Simulation summary

We ran DFT (PBEsol) on H diffusion along the Σ3 (112)[1-10] symmetric tilt grain boundary in bcc Mo (remark: the same calculation in r2SCAN missed its lab check) and found that its interstitial H E<sub>m</sub> ∥ [1-10] is 0.48 eV and its interstitial H E<sub>m</sub> ∥ [11-1] is 0.54 eV.
When H diffusion along the coincidence interface of Ir(111) with N-terminated TiN(111) (matched at 16:13 surface cells, rotated by 13.9°, TiN strained by 0.8% and 0.8%) is calculated with r2SCAN meta-GGA (remark: this method missed its lab check; an idealized interface), the interstitial H E<sub>m</sub> ∥ [-101] is 0.91 eV and the interstitial H E<sub>m</sub> ∥ [1-21] is 0.91 eV.
When H diffusion along the coincidence interface of Ir(111) with two sheets of graphene (matched at 13:16 surface cells, rotated by 13.9°, graphene strained by -0.5% and -0.5%) is calculated with r²SCAN+rVV10 (remark: the same calculation in r2SCAN missed its lab check; an idealized interface), the interstitial H E<sub>m</sub> ∥ [-101] is 0.09 eV and the interstitial H E<sub>m</sub> ∥ [1-21] is 0.09 eV.
When H diffusion along the Σ9 (221)[1-10] STGB in fcc Ir is calculated with RPBE (remark: the same calculation in r2SCAN missed its lab check), the interstitial H E<sub>m</sub> ∥ [1-10] is 0.17 eV and the interstitial H E<sub>m</sub> ∥ [11-4] is 0.86 eV.
When H diffusion along the Mo(110)/Ti-terminated TiN(111) coincidence interface (14:13 surface unit cells, twist angle 0.8°, in-plane strain in TiN of 0.2% and -2.7%) is calculated with RPBE (remark: the same calculation in r2SCAN missed its lab check; an idealized interface), the interstitial H E<sub>m</sub> ∥ [-111] is 0.59 eV and the interstitial H E<sub>m</sub> ∥ [1-12] is 0.59 eV.